Simulation summary

[HISS] hexagonal Y₃Zn₂In₃ (P-62m, no. 189) (remark: doubtful: it relaxed to a cell whose proportions differ from the given one's by over 8%): mean atomic volume = 24.2 Å^3/atom